Simulation summary

N3 Nb2 Zr1 (R32, No. 155), neutral niobium-site vacancy (site 2 of 2), 48-site supercell
functional: r2SCAN
mean density of states in a window of roughly ±0.4 eV centred on EF: 0.309 states/eV per atom